| formula | symmetry | case | functional | frequency of the lowest Γ-point optical mode (negative values denote imaginary frequencies) [1/cm] |
|---|---|---|---|---|
| InAlPSb | R3m, rhombohedral | uniaxial [11-20] strain of +2% | MACE-MPA-0+D3(BJ) (machine-learned potential) | 48.71 |
| CaMgBiF | P4/nmm, tetragonal | - | PET-MAD-S 1.6 (machine-learned potential) | 68.78 |
| Na5AuSb2 | R-3m | - | MACE-MPA-0 (machine-learned potential) | 36.35 |
| stannite Cu₂CdSnTe₄ | - | - | PBEsol | 40.04 |